Simulation summary

We ran GGA-PBEsol on a neutral vacant Au site in tetragonal La2Pt3AuAl4 (P-4m2) (supercell of 40 atoms) and found that its N(E) within ~0.4 eV of E_F is 0.689 states/eV per atom.
We ran GGA-PBEsol on Sr substituting for Ca (14-fold site) in Ca5As3 (P63/mcm) (1 in 20) and found that its N(E) within ~0.4 eV of E_F is 0.263 states/eV per atom.
We ran GGA-PBEsol on tetragonal CaIrCoSi2 (I-4m2) and found that its N(E) within ~0.4 eV of E_F is 0.399 states/eV per atom.
When a Zn-on-Ag substitution in monoclinic La6AgGa (C2/m) (1-in-4 replacement) is calculated with rev-vdW-DF2, the N(E) within ~0.4 eV of E_F is 1.103 states/eV per atom.
When Bi substituting for Mo (site 1 of 2) in ZrTaMo2S8 (Pmm2) (1 in 4) is calculated with BEEF-vdW, the N(E) within ~0.4 eV of E_F is 0.496 states/eV per atom.
When a neutral native Rh interstitial in trigonal LaRh2P2 (P3221) (supercell of 30 atoms) is calculated with BEEF-vdW, the N(E) within ~0.4 eV of E_F is 0.500 states/eV per atom.
When AgAl (C2/m) is calculated with vdW-DF3-opt1, the N(E) within ~0.4 eV of E_F is 0.264 states/eV per atom.
We ran vdW-DF3-opt1 on trigonal Ti12Al2SnPb (P3m1) and found that its N(E) within ~0.4 eV of E_F is 1.144 states/eV per atom.
We ran BLYP on a neutral native Ga interstitial in tetragonal LaIr2GaGe (P4/nmm) (supercell of 30 atoms) and found that its N(E) within ~0.4 eV of E_F is 0.469 states/eV per atom.
When Au2InSn2Sb (R3m) is calculated with MS-B86bl, the N(E) within ~0.4 eV of E_F is 0.399 states/eV per atom.
We ran SG4 on a neutral vacant Al site (site 2 of 2) in orthorhombic Co2NiCuAl4 (Amm2) (supercell of 32 atoms) and found that its N(E) within ~0.4 eV of E_F is 0.570 states/eV per atom.
When rhombohedral Ca3Cu7Zn2 (R-3m) is calculated with HSE, the N(E) within ~0.4 eV of E_F is 0.384 states/eV per atom.
We ran HSE on a Zr-on-Y substitution in tetragonal Y2PtCu4Ga3 (P-4m2) (1-in-8 replacement) and found that its N(E) within ~0.4 eV of E_F is 0.430 states/eV per atom.
When a Zr substitutional (site 2 of 2) in tetragonal neptunium (P4/nmm) (1-in-32 replacement) is calculated with r²SCAN, the N(E) within ~0.4 eV of E_F is 2.319 states/eV per atom.
We ran r2SCAN+D3(BJ)+SOC on TiHf2TaSe8 (P2/m) and found that its N(E) within ~0.4 eV of E_F is 0.335 states/eV per atom.
We ran r²SCAN on monoclinic Sc3NiZn2 (P2/m) and found that its N(E) within ~0.4 eV of E_F is 0.666 states/eV per atom, its isotropic shear modulus μ (Hill approximation) is 46.31 GPa, its isotropic Young's modulus in the Voigt–Reuss–Hill (VRH) scheme is 118.9 GPa, its Poisson's ratio (Hill) is 0.283, its longitudinal wave velocity of the polycrystalline aggregate is 5.457 km/s and its S-wave velocity of the polycrystalline material is 3.000 km/s.
We ran HSE on a neutral Ca vacancy in Ca3YAu4 (Im-3m) (32-atom cell) and found that its N(E) within ~0.4 eV of E_F is 0.572 states/eV per atom.
When a neutral vacant Se site (site 4 of 4) in monoclinic TiSnPt2Se8 (C2/m) (supercell of 24 atoms) is calculated with r²SCAN, the N(E) within ~0.4 eV of E_F is 0.229 states/eV per atom.
When orthorhombic Ir2Co3NiAl2 (Pmmm) is calculated with SOGGA, the N(E) within ~0.4 eV of E_F is 1.146 states/eV per atom, the spin polarization around the Fermi energy is -36.83 % and the maximum local spin moment is 1.452 μ_B.
When a neutral Ba vacancy in BaPd4SnP2 (P4/mmm) (32-atom cell) is calculated with r2SCAN+SOC, the N(E) within ~0.4 eV of E_F is 0.553 states/eV per atom.
When CaRuBN (P4/nmm) is calculated with r²SCAN, the N(E) within ~0.4 eV of E_F is 0.479 states/eV per atom.
When a neutral Ge-on-Al antisite defect (next to 11 Al and 1 Ge) in tetragonal Al8Ge (I4/mmm) (supercell of 27 atoms) is calculated with GGA-PBEsol (remark: doubtful), the N(E) within ~0.4 eV of E_F is 0.436 states/eV per atom.
When a Sb-on-Si substitution (site 1 of 3) in beta′-Mg9Si5 (1-in-10 replacement) is calculated with HSE, the N(E) within ~0.4 eV of E_F is 0.174 states/eV per atom.
When a Pt-on-Co substitution (site 5 of 7) in trigonal Co7NiCu4 (P3m1) (with 14.3% platinum) is calculated with r²SCAN, the N(E) within ~0.4 eV of E_F is 0.676 states/eV per atom, the spin polarization around the Fermi energy is -50.46 %, the cell spin magnetic moment is 10.94 μ_B and the maximum local spin moment is 1.928 μ_B.
We ran MS-PBEl on Ta substituting for Hf (site 3 of 3) in Hf5Ti2C7 (P-1) (1 in 10) and found that its N(E) within ~0.4 eV of E_F is 0.151 states/eV per atom.
When AgCu3In (P-1) is calculated with HSE, the N(E) within ~0.4 eV of E_F is 0.240 states/eV per atom.
When monoclinic TiAlMo12 (P2/m) is calculated with mBEEF, the N(E) within ~0.4 eV of E_F is 0.607 states/eV per atom.
We ran HSE on ZrPd2 (I4/mmm) and found that its N(E) within ~0.4 eV of E_F is 0.437 states/eV per atom.
We ran PBEsol+D3(BJ) on tetragonal LaLuB4C4 (P4/m) and found that its N(E) within ~0.4 eV of E_F is 0.182 states/eV per atom.
When a Co-on-Ni substitution (site 1 of 2) in rhombohedral BaNi4O8 (R-3m) (with 25% cobalt) is calculated with GGA-PBEsol, the N(E) within ~0.4 eV of E_F is 0.592 states/eV per atom, the spin polarization around the Fermi energy is 33.14 %, the cell spin magnetic moment is 0.910 μ_B and the maximum local spin moment is 0.234 μ_B.
We ran r²SCAN on a Pb-on-Ti substitution in Ti2AlN MAX phase (with 6.25% lead) and found that its N(E) within ~0.4 eV of E_F is 0.419 states/eV per atom.
When orthorhombic ordered CaNi2P0.5As1.5 (C222) is calculated with GGA-PBEsol, the N(E) within ~0.4 eV of E_F is 0.572 states/eV per atom.